crystal & space group & system & measured & theory & result \\
\hline
Ho3CrO6 & R-3 & - & - & r2SCAN+U & density 8.09 g/cm³; energy above competing phases 26 meV/atom \\
GaSbO4 & I41md & no spin & GaSbO4 (tetragonal, P42/mnm): density = 6.57 g/cm³ & r2SCAN meta-GGA & density 6.58 g/cm³; cohesive energy 4.59 eV/atom \\
monoclinic Fe3 H2 N3 & Cm & - & - & r2SCAN meta-GGA & density 4.33 g/cm³; energy above competing phases 140 meV/atom; cohesive energy 4.19 eV/atom; states at Fermi level 0.09 per eV per atom \\
rhombohedral Cr2 Mn1 Ni1 O6 & R3 & - & - & r2SCAN+U & density 5.42 g/cm³; energy above competing phases 24 meV/atom \\
tetragonal Fe1 La1 N3 Si1 Sr1 Ti1 & P4/nmm & - & - & DFT (PBEsol) & density 5.72 g/cm³; energy above competing phases 15 meV/atom; states at Fermi level 0.32 per eV per atom \\
rhombohedral N1 Sc1 Zr1 & R3m & - & - & r2SCAN meta-GGA & density 5.28 g/cm³; energy above competing phases 75 meV/atom; cohesive energy 6.22 eV/atom; states at Fermi level 0.44 per eV per atom \\
triclinic O8 Ti5 & P1 & - & - & r2SCAN+U & density 4.20 g/cm³; energy above competing phases 79 meV/atom \\
trigonal Co2 Ru6 V3 Zn1 & P$\bar{3}$m1 & - & - & r2SCAN meta-GGA & density 9.94 g/cm³; energy above competing phases 82 meV/atom; cohesive energy 5.40 eV/atom; states at Fermi level 0.69 per eV per atom \\
monoclinic Co3 Cu2 O4 & Pc & - & - & r2SCAN+U & density 5.72 g/cm³; energy above competing phases 54 meV/atom \\
orthorhombic Co1 Ir1 P1 & Pnma & - & - & r2SCAN meta-GGA & density 12.06 g/cm³; cohesive energy 5.41 eV/atom; states at Fermi level 0.238 per eV per atom \\
orthorhombic Ba2 Cr1 N4 Sc1 & Cmcm & - & - & r2SCAN meta-GGA & density 5.11 g/cm³; energy above competing phases 218 meV/atom; cohesive energy 4.95 eV/atom; states at Fermi level 0.20 per eV per atom \\
trigonal Cu1 Ru1 & P$\bar{3}$m1 & - & - & r2SCAN meta-GGA & density 10.75 g/cm³; energy above competing phases 37 meV/atom; cohesive energy 5.06 eV/atom; states at Fermi level 0.54 per eV per atom \\
triclinic As6 Br2 Ca1 Hg3 O18 & P$\bar{1}$ & - & - & r2SCAN+rVV10 & density 5.95 g/cm³; energy above competing phases 17 meV/atom; cohesive energy 3.93 eV/atom \\
monoclinic Al1 N5 Ni2 Zr2 & C2/m & - & - & r2SCAN meta-GGA & density 5.82 g/cm³; energy above competing phases 76 meV/atom; cohesive energy 5.92 eV/atom \\
monoclinic Ge1 S6 Ti2 Zn1 & Pm & - & - & r2SCAN+rVV10 & density 3.55 g/cm³; energy above competing phases 37 meV/atom; cohesive energy 4.53 eV/atom; states at Fermi level 0.13 per eV per atom \\
rhombohedral C1 Ni2 & R$\bar{3}$m & - & - & r2SCAN meta-GGA & density 6.91 g/cm³; energy above competing phases 55 meV/atom; cohesive energy 5.58 eV/atom; states at Fermi level 0.74 per eV per atom \\
tetragonal Co3 O4 Zn1 & I$\bar{4}$2m & - & - & r2SCAN+U & density 5.35 g/cm³; energy above competing phases 10 meV/atom \\
K2NbSe3 & C2/m & - & - & r2SCAN+rVV10 & density 4.15 g/cm³; energy above competing phases 121 meV/atom; cohesive energy 3.94 eV/atom; states at Fermi level 0.45 per eV per atom \\
monoclinic Ge6 Ni1 & P2$_{1}$ & - & - & r2SCAN meta-GGA & density 5.85 g/cm³; energy above competing phases 63 meV/atom; cohesive energy 4.00 eV/atom; states at Fermi level 0.10 per eV per atom \\
monoclinic Li1 Ni1 O4 P1 & Cc & - & - & r2SCAN+U & density 3.75 g/cm³ \\
monoclinic Ga2 Hf1 O3 & Pc & - & - & r2SCAN meta-GGA & density 7.44 g/cm³; energy above competing phases 41 meV/atom; cohesive energy 5.88 eV/atom; states at Fermi level 0.05 per eV per atom \\
FeTiAsSe2 & P21/m & - & - & r2SCAN+rVV10 & density 5.96 g/cm³; energy above competing phases 27 meV/atom; cohesive energy 4.47 eV/atom; states at Fermi level 0.22 per eV per atom \\
CrAgAl2 & P4/nmm & - & - & r2SCAN meta-GGA & density 5.97 g/cm³; energy above competing phases 79 meV/atom; cohesive energy 3.47 eV/atom; states at Fermi level 0.28 per eV per atom \\
monoclinic Bi1 Nb1 O3 & P2$_{1}$/c & - & - & r2SCAN+rVV10 & density 7.42 g/cm³; energy above competing phases 54 meV/atom; cohesive energy 5.83 eV/atom; states at Fermi level 0.04 per eV per atom \\